Computed values

Within N12, Rh5 Si1 Zn4 (101) (space group P4/mmm) (8.7 Å slab) is found to have a vacuum work function of 3.87 eV.

Within HSE, the (11-20) surface of Ti2AgCu3 (space group P3m1) (6.7 Å film) is found to have a vacuum work function of 3.87 eV.

The (001) surface of TiNbSi4 (space group C2/m) (14.3 Å film) was studied in r²SCAN, where its vacuum work function equals 4.44 eV.

La1 O2 Te1 Y1 (100) (space group I4mm) (6.0 Å slab) was studied in GGA-PBEsol, where its vacuum work function equals 3.35 eV.

Within SG4, the (100) surface of Ba2TaAs3 (space group Cmcm) (12.8 Å film) is found to have a vacuum work function of 2.05 eV.

Ni2 Rh1 Sc3 (101) (space group P4/mmm) (9.0 Å slab) was studied in r²SCAN, where its vacuum work function equals 3.54 eV.

Within HSE, Al1 B2 (10-11) (space group P6/mmm) (6.1 Å slab) is found to have a vacuum work function of 4.52 eV.

In1 Mo3 S3 (0001) (space group P63/m) (8.8 Å slab) was studied in SCAN+rVV10, where its vacuum work function equals 4.62 eV.

Within GGA-PBEsol, the (110) surface of Ta3Mo3C4 (space group P4mm) (6.6 Å film) is found to have a vacuum work function of 4.07 eV.

Within HSEsol, Al1 N2 Ta1 (11-20) (space group P3m1) (7.8 Å slab) is found to have a vacuum work function of 3.41 eV.

Within r²SCAN+D3(BJ), Ca1 O2 Y2 (100) (space group I4/mmm) (9.7 Å slab) is found to have a vacuum work function of 2.52 eV.

Within r²SCAN+D3(BJ)-ATM+SOC, the (110) surface of Ta4NbMo5 (space group P4/mmm) (6.8 Å film) is found to have a vacuum work function of 4.71 eV.

A sheet of TiHfTaSe6 (space group Cm) (2 layers) was studied in r²SCAN+D3(BJ)+SOC, where its vacuum work function equals 5.10 eV.

Within HSE03, Ag1 Ti3 (100) (space group P4/nmm) (4.3 Å slab) (remark: doubtful: the cell's symmetry or starting geometry may have kept it from a lower structure) is found to have a vacuum work function of 3.53 eV.

A thin (11-20)-oriented layer of La2 Zn2 Zr3 (thickness: approx. 8 Å, indexing: ordered cell, substitution: Lu for outermost La) was studied in BEEF-vdW, where its vacuum work function equals 3.73 eV.

Within HSE, Pt1 Te5 (100) (space group P2/m) (10.2 Å slab) is found to have a vacuum work function of 4.98 eV.

Within BLYP, Ag6 Mg1 Pd2 (001) (space group C2/m) (18.0 Å slab) is found to have a vacuum work function of 3.98 eV.

The (010) surface of K2N2Cl (space group C2/m) (12.6 Å film) was studied in DFT-LDA, where its vacuum work function equals 2.07 eV.

Ag2 As1 Se3 (010) (space group Imm2) (18.0 Å slab) was studied in r²SCAN+D4 (remark: doubtful), where its vacuum work function equals 5.40 eV.

In3 La5 (101) (space group I4/mcm) (8.3 Å slab) was studied in r²SCAN, where its vacuum work function equals 3.17 eV.

Within GGA-PBEsol, Al6 Cu3 Ir1 (11-20) (space group P3m1) (4.1 Å slab) is found to have a vacuum work function of 4.69 eV.

Within HSE, the (110) surface of CaLaInGa (space group F-43m) (8.0 Å film) (remark: doubtful: the cell's symmetry or starting geometry may have kept it from a lower structure) is found to have a vacuum work function of 3.46 eV.

Ge4 Ir2 La1 Sr1 (010) (space group Amm2) (6.6 Å slab) was studied in r²SCAN, where its vacuum work function equals 3.77 eV.

The (001) surface of ScMn4P2 (space group P42/mnm) (9.1 Å film) was studied in DFT-LDA (remark: doubtful), where its vacuum work function equals 4.30 eV.

Within GGA-PBEsol, the (0001) surface of Ag4CuS2 (space group R-3m) (21.3 Å film) is found to have a vacuum work function of 4.59 eV.

A thin (110)-oriented layer of Cu1 Ir1 (~8 Å thick ({110} of the parent tetragonal lattice)) was studied in DFT-LDA, where its vacuum work function equals 5.53 eV.

Ge1 Ni3 Se4 (100) (space group I-42m) (8.1 Å slab) was studied in HSE, where its vacuum work function equals 4.92 eV.

Within r²SCAN+D3(BJ), Mg5 Y1 (101) (space group P4/mmm) (13.3 Å slab) is found to have a vacuum work function of 3.62 eV.

As1 Pd2 Te1 (001) (space group P21/c) (8.6 Å slab) was studied in r²SCAN, where its vacuum work function equals 4.83 eV.

Rh1 Sr2 (311) (space group Fm-3m) (10.9 Å slab) was studied in r²SCAN+D3(BJ) (remark: doubtful: the cells may differ in a second way, such as a distortion that only some of them made, so their differences needn't come from the stated change), where its vacuum work function equals 2.47 eV.

Within BEEF-vdW, Nb1 Ni2 (10-10) (space group P63/mmc) (8.2 Å slab) is found to have a vacuum work function of 4.45 eV.

Vac_F^{×} (site 1 of 3) in a sheet of F7 In3 Se1 (33-atom host supercell) was studied in WC (remark: doubtful), where its vacuum work function equals 4.49 eV.